First-principles data

Zr₆CoAl₂ (space group P6̄2m) by r²SCAN => percent change of axes for 1 percent of volume (a) 0.32, percent change of axes for 1 percent of volume (c) 0.36
BaLaGaO₄ (space group P2₁2₁2₁) by r²SCAN => percent change of axes for 1 percent of volume (a) 0.32, percent change of axes for 1 percent of volume (b) 0.45, percent change of axes for 1 percent of volume (c) 0.22
Ti₅Sn₃ (space group P6₃/mcm) by r²SCAN => percent change of axes for 1 percent of volume (a) 0.30, percent change of axes for 1 percent of volume (c) 0.39
Sr2HfO4 (space group P42/ncm) by r²SCAN => percent change of axes for 1 percent of volume (a) 0.33, percent change of axes for 1 percent of volume (c) 0.34
AlMoO(PO4)2 (space group P4/ncc) by r²SCAN+U => percent change of axes for 1 percent of volume (a) 0.25, percent change of axes for 1 percent of volume (c) 0.50
In2TiO5 (space group Pnma) by r²SCAN => percent change of axes for 1 percent of volume (a) 0.44, percent change of axes for 1 percent of volume (b) 0.18, percent change of axes for 1 percent of volume (c) 0.38
Ag₂AlBS₄ (space group I4̄) by r²SCAN => percent change of axes for 1 percent of volume (a) 0.29, percent change of axes for 1 percent of volume (c) 0.42
chalcopyrite In₀.₅Al₀.₅As by r²SCAN+rVV10 => percent change of axes for 1 percent of volume (a) 0.34, percent change of axes for 1 percent of volume (c) 0.33